DFT results

Au at the Pd position in PdNiGe in #129 (25% Au) was studied in r2SCAN+SOC, where its D(E) averaged from about 0.4 eV below to about 0.4 eV above E_F equals 0.375 states/eV per atom.
Within HSEsol, Ti2V4Pd3 in Fmm2 is found to have a D(E) averaged from about 0.4 eV below to about 0.4 eV above E_F of 0.885 states/eV per atom.
P at the S position (next to 2 Mo and 1 V) in V2TiMoS8 in #25 (6.25% P) was studied in rVV10, where its D(E) averaged from about 0.4 eV below to about 0.4 eV above E_F equals 0.559 states/eV per atom and its maximum atom-resolved spin moment equals 0.802 μB.
A neutral missing Hf atom (site 2 of 2) in Hf4Nb2C3N3 in #10 (24-atom cell) was studied in DFT-HSE06, where its D(E) averaged from about 0.4 eV below to about 0.4 eV above E_F equals 0.176 states/eV per atom.
Si substituting for Al (site 3 of 3) in Ca2Pd3Al4Ge in P-4m2 (12.5% Si) was studied in GAM, where its D(E) averaged from about 0.4 eV below to about 0.4 eV above E_F equals 0.438 states/eV per atom.
Within DFT-PBEsol, Mo at the Sc position in ScZrS in #129 (1 in 8) (remark: doubtful: the cell isn't fully relaxed) is found to have a D(E) averaged from about 0.4 eV below to about 0.4 eV above E_F of 0.812 states/eV per atom.
Sc4Ir3Ag in #123 was studied in OFR2 (remark: doubtful), where its D(E) averaged from about 0.4 eV below to about 0.4 eV above E_F equals 0.453 states/eV per atom.
A neutral missing Sb atom in La2AsSb in #194 (32-atom cell) was studied in DFT-HSE06, where its D(E) averaged from about 0.4 eV below to about 0.4 eV above E_F equals 0.315 states/eV per atom.
Au substituting for Pt (site 1 of 3) in Sr2HfPt4Ge3 in C222 (1 in 12) was studied in DFT (LDA), where its D(E) averaged from about 0.4 eV below to about 0.4 eV above E_F equals 0.555 states/eV per atom.
Within DFT-PBEsol, GaMg3 in Pm-3m is found to have a D(E) averaged from about 0.4 eV below to about 0.4 eV above E_F of 0.425 states/eV per atom.
Within rVV10, a neutral Te-on-W antisite (next to 6 Se) in TaWSe3Te in #156 (36-atom cell) (remark: doubtful: the cells may differ in a second way, such as a distortion that only some of them made, so their differences needn't come from the stated change) is found to have a D(E) averaged from about 0.4 eV below to about 0.4 eV above E_F of 0.471 states/eV per atom.
Within DFT-HSE06, Sr at the Nb position in 211 MAX phase Nb2AlC (1 in 16) is found to have a D(E) averaged from about 0.4 eV below to about 0.4 eV above E_F of 0.290 states/eV per atom.
MgHfPd2 in #194 was studied in LAK, where its D(E) averaged from about 0.4 eV below to about 0.4 eV above E_F equals 0.549 states/eV per atom.
V2NiSi2 in #12 was studied in SOGGA, where its D(E) averaged from about 0.4 eV below to about 0.4 eV above E_F equals 0.656 states/eV per atom.
Within r2SCAN+SOC, B at the Te position in A15 Nb3Te (1 in 8) is found to have a D(E) averaged from about 0.4 eV below to about 0.4 eV above E_F of 0.463 states/eV per atom.
KNaCd2BiSb in Cm was studied in OFR2, where its D(E) averaged from about 0.4 eV below to about 0.4 eV above E_F equals 0.101 states/eV per atom.